First-principles data

Q: What does revPBE give for tetragonal intermetallic Zr2Co in No. 140?
A: The m_spin(Zr) is 0.00 Bohr magnetons and the m_spin(Co) is 0.00 Bohr magnetons.